{"compound": "the reaction Mo(CH2CHCHCH2)3* → Mo(CH2CHCHCH2)2* + CH2CHCHCH2* on Mo(110) precovered with 11.4 O per nm²", "system": "1.75 nm² cell", "method": "harmonic transition-state theory on r²SCAN+rVV10//rev-vdW-DF2", "remark": "the same calculation in rev-vdW-DF2 missed its lab check on clean surfaces' barriers; the layer has a lower arrangement that the search missed; the barrier may be far too high, as the path may not begin at the reactant's lowest pose; the layer rearranges into a higher form than its reference, and a lower one may exist; any barrier to entering the layer is left out; only an estimate, as no saddle converged; may be too fast, as any rise to the separated fragments isn't counted", "decadic logarithm of the reactive sticking coefficient at 300 °C in the absence of blocking by the layer": -0.2}
{"compound": "the reaction CH3OH* → CH3O* + H* on Ir(211) precovered with 1.6 acac per nm²", "system": "1.82 nm² cell, acac: acetylacetonate", "method": "harmonic transition-state theory on RPBE//rev-vdW-DF2", "remark": "the layer has a lower arrangement that the search missed; the barrier may be too high, as the path starts above the reactants' lowest state; the search may have missed a lower arrangement of the layer; any barrier to entering the layer is left out", "decadic logarithm of the reactive sticking coefficient at 300 °C in the absence of blocking by the layer": -5.6}
{"compound": "the reaction HI* → H* + I* on Ru(0001) precovered with 1.9 (MeCp) per nm²", "system": "1.59 nm² cell", "method": "harmonic transition-state theory on RPBE//rev-vdW-DF2", "remark": "any barrier to entering the layer is left out", "decadic logarithm of the reactive sticking coefficient at 300 °C in the absence of blocking by the layer": -3.8}
{"compound": "loss of SiH3 from adsorbed Si3H8, giving SiH3SiH2* and SiH3*, on Si-terminated TaSi2(10-12) already carrying 3.9 N(CH3)2 per nm²", "system": "A = 1.53 nm²", "method": "harmonic transition-state theory on rev-vdW-DF2", "remark": "this method missed its lab check on clean surfaces' barriers; the surface itself rearranges; the layer rearranges into a higher form than its reference, and a lower one may exist; only an estimate, as no saddle converged", "decadic logarithm of the reactive sticking coefficient at 300 °C in the absence of blocking by the layer": -12.3}
{"compound": "dissociation of adsorbed NbF5 into adsorbed NbF4 and F on the Cl-covered, Si-terminated NbSi2(10-12) surface (7.8 Cl nm⁻²)", "system": "A = 1.53 nm²", "method": "harmonic transition-state theory on rev-vdW-DF2", "remark": "this method missed its lab check on clean surfaces' barriers; the layer has a lower arrangement that the search missed; the surface itself rearranges; counts from the reactant's rearranged layer; any barrier to entering the layer is left out; may be too fast, as any rise to the separated fragments isn't counted", "decadic logarithm of the reactive sticking coefficient at 300 °C in the absence of blocking by the layer": -5.4}
{"compound": "Al(C2H5)3(ads) → Al(C2H5)2(ads) + C2H5(ads) on Al3Ta(110) (Al termination, Br precoverage 5.7 nm⁻²)", "system": "A = 1.4 nm²", "method": "harmonic transition-state theory on r²SCAN+rVV10//rev-vdW-DF2", "remark": "the same calculation in rev-vdW-DF2 missed its lab check on clean surfaces' barriers; the barrier may be far too high, as the path may not begin at the reactant's lowest pose; the layer rearranges into a higher form than its reference, and a lower one may exist; any barrier to entering the layer is left out; only an estimate, as no saddle converged; may be too fast, as any rise to the separated fragments isn't counted", "decadic logarithm of the reactive sticking coefficient at 300 °C in the absence of blocking by the layer": -0.1}
{"compound": "reaction Rh(hfac)(CO)2* → Rh(CO)2* + hfac* on Rh(211) precovered with 5.6 Al per nm²", "system": "1.78 nm² cell, hfac: hexafluoroacetylacetonate", "method": "harmonic transition-state theory on rev-vdW-DF2", "remark": "this method missed its lab check on clean surfaces' barriers; may be too fast, as any rise to the separated fragments isn't counted; DFT didn't follow the whole path", "log10 of the reactive uptake coefficient per gas-surface collision at T = 300 °C": 0.0}
{"compound": "SiH3CH3* splitting into CH3* and SiH3* on the (111) facet of C54-TiSi2, Si-terminated, with 4.4 CH3CH(CH3)O per nm² preadsorbed", "system": "A = 1.36 nm²", "method": "harmonic transition-state theory on optB88-vdW//rev-vdW-DF2", "remark": "the same calculation in rev-vdW-DF2 missed its lab check on clean surfaces' barriers; the layer has a lower arrangement that the search missed; the surface itself rearranges; counts from the reactant's rearranged layer; the top may be too high, as its layer is in a higher form than the reactant's; the search may have missed a lower arrangement of the layer", "decadic logarithm of the reactive sticking coefficient at 300 °C in the absence of blocking by the layer": -20.7}
{"compound": "the reaction Ni(CH2CHCH2)2* → Ni(CH2CHCH2)* + CH2CHCH2* on Si-terminated NiSi2(111) precovered with 5.2 CH2CHCH2 per nm²", "system": "1.15 nm² cell", "method": "harmonic transition-state theory on RPBE//rev-vdW-DF2", "remark": "the layer has a lower arrangement that the search missed; the layer rearranges into a higher form than its reference, and a lower one may exist; the search may have missed a lower arrangement of the layer; any barrier to entering the layer is left out; may be too fast, as any rise to the separated fragments isn't counted", "decadic logarithm of the reactive sticking coefficient at 300 °C in the absence of blocking by the layer": -27.0}
{"compound": "the reaction SiHCl3* → SiCl3* + H* on Si-terminated CoSi2(111) precovered with 3.4 acac per nm²", "system": "1.49 nm² cell, acac: acetylacetonate", "method": "harmonic transition-state theory on optB88-vdW//rev-vdW-DF2", "remark": "the same calculation in rev-vdW-DF2 missed its lab check on clean surfaces' barriers; the layer has a lower arrangement that the search missed; counts from the reactant's rearranged layer; the barrier may be too low, as DFT didn't follow the whole path; a lower path may have been missed; may be too fast, as any rise to the separated fragments isn't counted", "decadic logarithm of the reactive sticking coefficient at 300 °C in the absence of blocking by the layer": -17.5}
{"compound": "the reaction MoO2Cl2* → MoOCl2* + O* on Si-terminated Mo3Si(110) precovered with 14.8 H per nm²", "system": "1.35 nm² cell", "method": "harmonic transition-state theory on rev-vdW-DF2", "remark": "this method missed its lab check on clean surfaces' barriers; the layer rearranges into a higher form than its reference, and a lower one may exist; a lower path, on which other bonds change too, may exist; may be too fast, as any rise to the separated fragments isn't counted", "decadic logarithm of the reactive sticking coefficient at 300 °C in the absence of blocking by the layer": 0.0}
{"compound": "dissociation of adsorbed SiH2I2 into SiH2I* and I* on Si-terminated WSi2(112) (tetragonal phase) bearing 9.6 CO per nm²", "system": "A = 1.24 nm²", "method": "harmonic transition-state theory on rev-vdW-DF2", "remark": "this method missed its lab check on clean surfaces' barriers; the layer has a lower arrangement that the search missed; the barrier may be too high, as the path starts above the reactants' lowest state; the surface itself rearranges; counts from the reactant's rearranged layer; the top may be too high, as its layer is in a higher form than the reactant's; the search may have missed a lower arrangement of the layer; may include a further rebuilding of the surface; the layer is metastable; only an estimate, as no saddle converged", "decadic logarithm of the reactive sticking coefficient at 300 °C in the absence of blocking by the layer": -14.6}
{"compound": "the reaction Ru(CO)4* → Ru(CO)3* + CO* on Ru/Si-terminated CsCl-type RuSi(110) precovered with 4.1 CO per nm²", "system": "0.97 nm² cell", "method": "harmonic transition-state theory on rev-vdW-DF2", "remark": "this method missed its lab check on clean surfaces' barriers; the barrier may be too high, as the path starts above the reactants' lowest state; the saddle has no imaginary mode on a rigid slab; may be too fast, as any rise to the separated fragments isn't counted", "decadic logarithm of the reactive sticking coefficient at 300 °C in the absence of blocking by the layer": 0.0}
{"compound": "the reaction NiCp(NO)* → Ni(cyclo[CCHCHCHCH])(NO)* + H* on Ni-terminated δ-Ni2Si(100) (axes b < a < c) precovered with 2.9 N(CH3)2 per nm²", "system": "1.05 nm² cell", "method": "harmonic transition-state theory on optB88-vdW//rev-vdW-DF2", "remark": "the same calculation in rev-vdW-DF2 missed its lab check on clean surfaces' barriers; the surface itself rearranges; may be too fast, as any rise to the separated fragments isn't counted", "decadic logarithm of the reactive sticking coefficient at 300 °C in the absence of blocking by the layer": 0.0}
{"compound": "splitting of surface-bound SiI3OCH3 into surface-bound CH3O and SiI3 on the Si-terminated (210) face of HfSi (b shortest, a longest)", "method": "harmonic transition-state theory on RPBE//rev-vdW-DF2", "remark": "the path may rise further; it probably has a faster way to split; only an estimate, as no saddle converged", "log10 of the reactive uptake coefficient per gas-surface collision at T = 300 °C": 0.0}
{"compound": "the reaction Al(CH3)3* → Al(CH3)2* + CH3* on Al-terminated γ-TiAl(110) precovered with 8.8 Cl per nm²", "system": "1.37 nm² cell", "method": "harmonic transition-state theory on r²SCAN+rVV10//rev-vdW-DF2", "remark": "the same calculation in rev-vdW-DF2 missed its lab check on clean surfaces' barriers; the layer has a lower arrangement that the search missed; the surface itself rearranges; counts from the reactant's rearranged layer; the search may have missed a lower arrangement of the layer; may include a further rebuilding of the surface; the layer is metastable; any barrier to entering the layer is left out; the slab's lower magnetic state isn't used", "decadic logarithm of the reactive sticking coefficient at 300 °C in the absence of blocking by the layer": -3.3}
{"compound": "reaction Ru(C6H6)(chd)* → Ru(cyclo[CCHCHCHCHCH])(chd)* + H* on Al/Ru-terminated RuAl(110)", "system": "chd: 1,3-cyclohexadiene", "method": "harmonic transition-state theory on RPBE//rev-vdW-DF2", "log10 of the reactive uptake coefficient per gas-surface collision at T = 300 °C": -11.1}
{"compound": "reaction SiH3N(CH3)2* → SiH2N(CH3)2* + H* on Si-terminated PtSi(011) (axes b < a < c) precovered with 3.8 CH3 per nm²", "system": "A = 1.58 nm²", "method": "harmonic transition-state theory on rev-vdW-DF2", "remark": "this method missed its lab check on clean surfaces' barriers; any barrier to entering the layer is left out; may be too fast, as any rise to the separated fragments isn't counted", "decadic logarithm of the reactive sticking coefficient at 300 °C in the absence of blocking by the layer": -1.0}
{"compound": "the reaction AlH(CH3)2* → AlH(CH3)* + CH3* on Al/Ir-terminated IrAl(110) precovered with 3.9 Al per nm²", "system": "1.02 nm² cell", "method": "harmonic transition-state theory on rev-vdW-DF2", "remark": "this method missed its lab check on clean surfaces' barriers; the saddle is mainly another motion than the bond's breaking", "log10 of the reactive uptake coefficient per gas-surface collision at T = 300 °C": 0.0}
{"compound": "surface Al(CH3)2Cl splitting into Al(CH3)Cl and CH3, all adsorbed, on Al/Co-terminated CoAl(110) precovered with 6.6 CH3 per nm²", "system": "A = 0.91 nm²", "method": "harmonic transition-state theory on r²SCAN+rVV10//rev-vdW-DF2", "remark": "the same calculation in rev-vdW-DF2 missed its lab check on clean surfaces' barriers; the barrier may be too high, as the path starts above the reactants' lowest state; the saddle has no imaginary mode on a rigid slab; the energy of spin polarization is rev-vdW-DF2's; the slab's lower magnetic state isn't used; may be too fast, as any rise to the separated fragments isn't counted", "decadic logarithm of the reactive sticking coefficient at 300 °C in the absence of blocking by the layer": -7.7}
{"compound": "H loss from BH2N(C(CH3)(NCH(CH3)2))(CH(CH3)2)* on Cu(111) to give BHN(C(CH3)(NCH(CH3)2))(CH(CH3)2)* and H*", "method": "harmonic transition-state theory on optB88-vdW//rev-vdW-DF2", "remark": "the same calculation in rev-vdW-DF2 missed its lab check on barriers", "log10 of the reactive uptake coefficient per gas-surface collision at T = 300 °C": -2.1}